{"formula": "Na3MoCl6", "sg": "P-31c", "xc": "r2SCAN+U+rVV10", "highest phonon frequency [cm-1]": 325, "mean phonon frequency [cm-1]": 166, "Debye temperature of the mean phonon frequency [K]": 318, "widest phonon gap [cm-1]": 34, "zero point energy [meV/atom]": 30.8, "isochoric specific heat at 298 K [J/(g K)]": 0.620}
{"formula": "ZnGeAsP", "sg": "Cc, monoclinic", "case": "600 K", "xc": "r²SCAN", "frequency below which heat is carried in 100 nm grains (50%) [cm-1]": 66, "frequency below which heat is carried in 100 nm grains (90%) [cm-1]": 145}
{"formula": "SnPdS3", "sg": "C2/m, monoclinic", "case": "electrons", "xc": "HSE06+SOC", "Seebeck coefficient at 300 K (doping 1e+18 per cm³) [μV/K]": -466, "Seebeck coefficient at 300 K (doping 1e+19 per cm³) [μV/K]": -272, "Seebeck coefficient at 300 K (doping 1e+20 per cm³) [μV/K]": -107, "Seebeck coefficient at 300 K (doping 1e+21 per cm³) [μV/K]": -36}
{"formula": "tetragonal yttrium orthoniobate", "case": "O 1s core level", "xc": "HSE", "binding energy from the valence band top [eV]": 526.42}
{"formula": "L10 GaMn", "sg": "P4/mmm, tetragonal", "xc": "r²SCAN", "compliances at 0 K (S11 + S12) [1/TPa]": 6.04, "compliances at 0 K (S13) [1/TPa]": -2.80, "compliances at 0 K (S33) [1/TPa]": 9.60}
{"formula": "SnZnMgO4", "sg": "Imma, orthorhombic", "xc": "r²SCAN", "isochoric specific heat at 298 K [J/(g K)]": 0.485}
{"formula": "NiRhBO5", "sg": "P-1", "xc": "r2SCAN+U", "mean phonon frequency [cm-1]": 466, "Debye temperature of the mean phonon frequency [K]": 894, "widest phonon gap [cm-1]": 39, "zero point energy [meV/atom]": 86.6, "isochoric specific heat at 298 K [J/(g K)]": 0.523}
{"formula": "AgMo3O14P2", "sg": "P21/m, monoclinic", "xc": "r2SCAN+U and HSE06", "electronic permittivity": 3.93, "ionic permittivity": 7.22, "refractive index": 1.98, "birefringence": 0.274, "reflectance below the gap": 0.109, "electronic polarisability [Å³ per formula unit]": 30.3}
{"formula": "Sr2BaSi3O9", "sg": "P-1, triclinic", "case": "electrons", "xc": "HSE06+SOC", "highest power factor over relaxation time (300 K) [×10¹⁰ W/(m K² s)]": 2.8, "highest power factor over relaxation time (600 K) [×10¹⁰ W/(m K² s)]": 7.6, "highest power factor over relaxation time (900 K) [×10¹⁰ W/(m K² s)]": 13}
{"formula": "magnesium boronitride", "sg": "P63/m, hexagonal", "xc": "r²SCAN", "mean on site force constant (Mg) [N/m]": 167, "mean on site force constant (B) [N/m]": 423, "mean on site force constant (N) [N/m]": 302}
{"formula": "MnK2Te2", "sg": "Ibam, orthorhombic", "xc": "r2SCAN+rVV10", "isochoric specific heat at 298 K [J/(g K)]": 0.313}
{"formula": "Y2CoS2O14Te2", "sg": "P-1, triclinic", "xc": "r2SCAN+U", "rms displacement at 298 K (Y, a) [Å]": 0.086, "rms displacement at 298 K (Y, b) [Å]": 0.080, "rms displacement at 298 K (Y, c) [Å]": 0.084, "rms displacement at 298 K (Co, a) [Å]": 0.085, "rms displacement at 298 K (Co, b) [Å]": 0.088, "rms displacement at 298 K (Co, c) [Å]": 0.083}
{"formula": "WPdBaO6", "sg": "P312, trigonal", "xc": "r²SCAN", "electronic permittivity": 5.07, "ionic permittivity": 11.0, "refractive index": 2.25, "birefringence": 0.588, "reflectance below the gap": 0.148, "electronic polarisability [Å³ per formula unit]": 18.8}
{"formula": "Ba7Ti(BO3)6", "sg": "R-3", "case": "at 300 K", "xc": "r²SCAN", "cubic forces at classical thermal displacements percent of harmonic": 14, "four phonon percent of heat carrying phonons scattering": 10, "tunnelling percent of conductivity": 30}
{"formula": "W2SmTlO8", "sg": "C2/c, monoclinic", "xc": "r²SCAN", "mean on site force constant (Tl) [N/m]": 36, "mean on site force constant (Sm) [N/m]": 202, "mean on site force constant (W) [N/m]": 802, "mean on site force constant (O) [N/m]": 251}
{"formula": "MgNiSiO4", "sg": "Pnma", "xc": "r2SCAN+U and HSE06", "electronic permittivity": 3.07, "ionic permittivity": 3.93, "refractive index": 1.75, "birefringence": 0.102, "reflectance below the gap": 0.075, "electronic polarisability [Å³ per formula unit]": 7.00}